Calculated properties

formula	system	theory	remark	⁷¹Ga C_Q [MHz]
amorphous InGaZnO4	Ga atom (bonded to 4 O; 3.71 Å from the defect) at an O vacancy holding two H (charge +2; as one H on metal and a hydroxyl; the missing O was bonded to 2 In, 1 Ga and 1 Zn; nearest metals Ga at 2.0 Å, In at 2.2 Å, Zn at 2.5 Å, In at 2.5 Å and Zn at 3.2 Å)	HSE06 on r2SCAN geometries	such values missed their lab check; a learned potential made the glass	-21.5